Computed values

LAK predicts that Rh3Au (Cmmm) (on the lattice of Pt3Au) has a density of states within about 0.2 eV of the Fermi level of 1.737 states/eV per atom and a mean Fermi velocity of 3.012 10⁵ m/s.
PET-OMat-S (machine-learned potential) predicts that Co$_3$Cu$_2$AgSb$_6$ (R$\bar{3}$) has a lowest optical phonon at the zone centre (negative if imaginary) of 79.07 cm⁻¹.
PBEsol gives V$_{11}$Fe (Immm) (remark: without LO-TO splitting) a highest zone-center phonon of 295 cm⁻¹.
MACE-MPA-0 (machine-learned potential) predicts that Cu$_3$SbS$_4$ (P$\bar{4}$3m) has a bulk modulus of 64 GPa.